DFT results

monolayer TiS3 on Fe(110) by r2SCAN+rVV10 with HSE06 band edges (remark: the sheet didn't stay whole; this method failed a lab check: a barrier's change between two contacts, against spectra) -> electron barrier 0.074 eV, hole barrier 1.041 eV
LaIr₂/GaAs (100) interface by r²SCAN -> interface energy 0.16 J/m²
P4̄m2 AlInP₂ (112) [zincblende (110)]/P4̄m2 AlGaAs₂ (112) [zincblende (110)] heterostructure, fit 2 by r2SCAN+rVV10 with HSE06 band edges (remark: not checked against measurements) -> valence offset (film less substrate) -0.44 eV, conduction offset (film less substrate) 0.00 eV
I4₁md TaAs (103)/F4̄3m AlAs (110) interface by r2SCAN+rVV10 with HSE06 band edges (remark: this method failed a lab check: a barrier's change between two metals on one substrate) -> electron barrier 0.87 eV, hole barrier 1.11 eV
Fm3̄m CaF₂ (111) covered by P6₃/mcm Sc₅Si₃ (0001) by r2SCAN+rVV10 -> shortest distance across 2.04 Å, interface dipole 1.45 eV
Amm2 BaTiO₃ (010) covered by C2/c Cu₆Sn₅ (100) by r2SCAN+rVV10 -> shortest distance across 1.94 Å, interface dipole 0.91 eV
P6₃/mmc AuSn (0001) covered by Pnma NiSi (111) by r2SCAN+rVV10 -> work of separation 2.27 J/m², shortest distance across 2.39 Å, contact potential 0.04 eV
NiP₃/β-Ga₂O₃ (100) interface by r2SCAN with HSE06 band edges (remark: this method failed its lab check) -> electron barrier 1.24 eV, hole barrier 2.94 eV
Pca2₁ HfO₂ (110)/Fm3̄m Cs₂ZrCl₆ (110) heterostructure by r2SCAN+rVV10 with HSE06 band edges -> valence offset (film less substrate) 0.77 eV, conduction offset (film less substrate) 1.89 eV
interface between largely disordered Tl₃Ni and a-HfO₂, with 2 O/nm² at the interface by r2SCAN with HSE06 band edges (remark: a learned potential made the glass; doubtful) -> hole barrier 3.642 eV
Ba₀.₅Ca₀.₅Zr₀.₇₅Ti₀.₂₅O₃/La₀.₅Y₀.₅LuO₃ heterojunction (substrate: PrScO₃(001)) by a dielectric-dependent hybrid+SOC (remark: this method failed a lab check: barrier for electrons) -> electron barrier from the first layer into the second 2.457 eV
Ti₂AlC/4H-SiC (0001̄) interface by r2SCAN with HSE06 band edges (remark: this method failed its lab check) -> electron barrier 0.64 eV, hole barrier 2.49 eV
I-42d ZnSnAs2(110) on F-43m GaSb(110) by r2SCAN+rVV10 (remark: not checked against measurements) -> valence offset (film less substrate) -0.46 eV, conduction offset (film less substrate) -0.48 eV
P4₂/mnm MoO₂ (100) covered by P3₂21 SiO₂ (101̄0) by r2SCAN+rVV10 (remark: this method missed its lab check) -> electronic permittivity of the film along the normal 2.43
Fm3̄m BaF₂ (110)/Pnma BaCl₂ (100) heterostructure by r2SCAN+rVV10 with HSE06 band edges -> valence offset (film less substrate) -2.06 eV, conduction offset (film less substrate) 0.52 eV
I4̄2m Zr₃GeO₈ (001) covered by I4₁/a CaZnF₄ (001) by r2SCAN+rVV10 -> work of separation 2.12 J/m², shortest distance across 2.06 Å, interface dipole 0.16 eV